DFT results

Within PBEsol, MgMnSn (P4/nmm) (FM state) is found to have a calculated band gap of 0.00 eV.